First-principles data

| Crystal | Space group | Case | Method | Remark | Specific surface energy [J/m²] |
|---|---|---|---|---|---|
| TiNbO4 | I41md | (110) surface plane, film thickness 4.7 Å | SevenNet-l3i5 (machine-learned potential) | - | 0.8 |
| HfZr2NbN4 | P4/mmm | (110) surface plane, film thickness 11.2 Å | HSE06 hybrid DFT | doubtful: it includes the strain energy of another functional's geometry | 1.5 |
| Mg2ScPd | F-43m | (110) surface plane, film thickness 4.7 Å | DFT (PBEsol) | - | 1.0 |
| Ca2B2SiO7 | P-421m | (100) surface plane, film thickness 3.5 Å | MACE-MPA-0 (machine-learned potential) | - | 0.9 |
| Ta8Ru | I4/mmm | (110) surface plane, film thickness 6.9 Å | r2SCAN meta-GGA | - | 2.8 |
| V5Al3 | I4/mmm | (100) surface plane, film thickness 5.5 Å | HISS | doubtful: it includes the strain energy of another functional's geometry | 2.3 |
| Pb6S5 | C2/m | (110) surface plane, film thickness 11.8 Å | HSE06 hybrid DFT | doubtful: it includes the strain energy of another functional's geometry | 0.2 |
| Pt3Sb2 | Ibam | (010) surface plane, film thickness 11.0 Å | HSE06 hybrid DFT | doubtful: it includes the strain energy of another functional's geometry | 0.8 |
| SrAg2GeS4 | I222 | (001) surface plane, film thickness 11.4 Å | DFT (PBEsol) | - | 0.4 |
| Ti4Ni2P3 | Amm2 | (010) surface plane, film thickness 16.1 Å | HSEsol | doubtful: it includes the strain energy of another functional's geometry | 2.5 |
| Ni2Ga2Al | P-3m1 | (11-20) surface plane, film thickness 4.0 Å | HSE06 hybrid DFT | doubtful: it includes the strain energy of another functional's geometry | 1.6 |
| U2N2Te | I4/mmm | (101) surface plane, film thickness 7.3 Å | PBEsol+SOC | - | 1.3 |
| BaPt2Sb2 | C2/m | (110) surface plane, film thickness 9.5 Å | r2SCAN meta-GGA | - | 0.6 |
| WPd2 | Immm | (100) surface, 6.9 Å film | r2SCAN meta-GGA | - | 2.6 |
| Mg2Au3Ag3 | Immm | (010) surface plane, film thickness 9.6 Å | mBEEF | doubtful: it includes the strain energy of another functional's geometry | 0.7 |
| KAs | P212121 | (001) surface plane, film thickness 17.3 Å | HISS | doubtful: it includes the strain energy of another functional's geometry | 0.2 |